{"formula": "grain-boundary diffusion of W along the (11-21)[1-100] symmetric tilt boundary of hcp Ru", "xc": "RPBE", "remark": "the same calculation in r2SCAN missed its lab check", "migration barrier of the pair of substitutional W and a vacancy on Ru sites (along [1-100]) [eV]": 1.39, "migration barrier of the pair of substitutional W and a vacancy on Ru sites (along [11-2-6]) [eV]": 1.39}